DFT results

| crystal | theory | remark | BDE at 0 K [eV] |
|---|---|---|---|
| dissociation of GaBrI into GaI and Br in the gas phase | CCSD(T)//ωB97X-D3(BJ) | not checked against measurements | 1.59 |
| gas-phase dissociation MnMe2 → MnMe + CH3 | B2GP-PLYP-D3(BJ)//ωB97X-D3(BJ) | not checked against measurements; a ground state's spin is unsure | 2.70 |
| the gas-phase dissociation CHCl → CCl + H | r²SCAN-D4//ωB97X-D3(BJ) | not checked against measurements; a ground state's spin is unsure | 3.35 |
| the gas-phase dissociation ClO3 → ClO2 + O | PBE0-D3(BJ)//ωB97X-D3(BJ) | not checked against measurements | 1.64 |